Task: estimate the PBE0-D3(BJ)/SMD//B3LYP-D4 with 12 explicit outer waters result for the aqueous half-reaction [MoOCl2(OH)(H2O)2] + H⁺ + e⁻ ⇌ [MoOCl2(H2O)3] (remark: the method's mean absolute error on like measurements is 0.19 V).
Answer: standard reduction potential vs SHE -0.07 V

Q: What does hybrid DFT (HSE06) give for near-interface Si dangling bond (back bonds: 2 Si, 1 O) in SiO₂ on Si(001) (1.3 Å into the Si from interface 1, Fermi level at the VBM of Si, against H2 molecules) (remark: one site in one model; not checked against measurements)?
A: The formation energy from the H-passivated site (charge +1) is 1.09 eV, the formation energy from the H-passivated site (charge 0) is 1.36 eV and the formation energy from the H-passivated site (charge -1) is 2.59 eV.

Q: What does r2SCAN+rVV10//rev-vdW-DF2 give for SiF₂CH₃* → CH₃* + SiF₂* on Si-terminated NbSi₂(101̄2) (remark: the same calculation in rev-vdW-DF2 missed its lab check)?
A: The activation barrier from the adsorbed reactant is 0.94 eV.

Task: estimate the hybrid DFT (HSE06) result for interstitial As (Asᵢ) diffusion in germanium (path: the lowest for long-range travel, charge 0) (remark: a rival form or path lies close; the same calculation in r2SCAN missed its lab check).
Answer: migration volume (positive if pressure raises the barrier) 1.2 Å³, slope of the migration barrier with tensile biaxial strain in the (001) plane (minimum over orientations) -78 meV/%, slope of the migration barrier with tensile biaxial strain in the (001) plane (maximum over orientations) 135 meV/%, slope of the migration barrier with tensile strain under uniaxial stress along [110] (minimum over orientations) -45 meV/% and slope of the migration barrier with tensile strain under uniaxial stress along [110] (maximum over orientations) 84 meV/%

Q: What does ωB97X-D3(BJ) give for the transition state of the gas-phase silylation TiCpCl3 + Si2H6 → Ti(SiH3)CpCl2 + SiH3Cl (singlet path)?
A: The Si-Cl distance (forming bond) is 2.38 Å and the Si-Cl Mayer bond order (forming bond) is 0.53.

Task: estimate the r2SCAN+rVV10 result for a C atom (in C8H10O2Ru; bonded to 3 H and C; one of 2 alike) of the adsorbed product of the step Ru(dmbd)(CO)3 → Ru(dmbd)(CO)2* + CO* (dmbd = 2,3-dimethylbutadiene) on bare (111)-oriented rhodium surface (coverage 1.01 per nm²) (remark: the product may have lower forms).
Answer: shortest bond length C-H 1.09 Å, longest bond length C-H 1.10 Å, bond length C-C 1.49 Å and height above the adsorbate-free surface's top heavy atom 4.7 Å

Q: What does ωB97M-V//ωB97X-D3(BJ) give for the gas-phase ion-pair formation e⁻ + AlEt3 → AlEt2⁺ + C2H5⁻ + e⁻ (remark: not checked against measurements)?
A: The thermochemical threshold energy at 0 K is 9.50 eV.

Q: What does r2SCAN with semicore states give for an O atom (bonded to 2 In and 1 Ga at 1.85 to 2.17 Å) in amorphous phase of In-Ga-Zn-O with 4:1:1 cation stoichiometry (defect-free, quenched sample 2) (remark: such values missed their lab check; a learned potential made the glass)?
A: The quadrupole coupling C_Q of ¹⁷O is 4.38 MHz.